DFT results

Task: estimate the r2SCAN+rVV10 result for amorphous In0.65Hf0.24Zr0.11O1.68 (remark: a learned potential made the glass; this method failed its lab check; its conductivities tend to be low).
Answer: harmonic Allen-Feldman heat conductivity at room temperature 0.808 W m-1 K-1 and thermal diffusivity α at room temperature 0.325 mm²/s

Task: estimate the r2SCAN+rVV10 result for amorphous Al0.53Ti0.47O1.73 (remark: a learned potential made the glass; this method failed its lab check; its conductivities tend to be low).
Answer: harmonic Allen-Feldman heat conductivity at room temperature 1.31 W m-1 K-1 and thermal diffusivity α at room temperature 0.515 mm²/s

Task: estimate the r2SCAN+rVV10 result for amorphous silicon calcium oxynitride (Si0.91Ca0.09O1.184N0.484) (remark: a learned potential made the glass; this method failed its lab check; its conductivities tend to be low).
Answer: harmonic Allen-Feldman heat conductivity at room temperature 1.00 W m-1 K-1 and thermal diffusivity α at room temperature 0.541 mm²/s

Q: What does r2SCAN+rVV10 give for amorphous zirconium lanthanum oxynitride (Zr0.92La0.08O1.627N0.222) (remark: a learned potential made the glass; this method failed its lab check; its conductivities tend to be low)?
A: The harmonic Allen-Feldman heat conductivity at room temperature is 0.998 W m-1 K-1 and the thermal diffusivity α at room temperature is 0.403 mm²/s.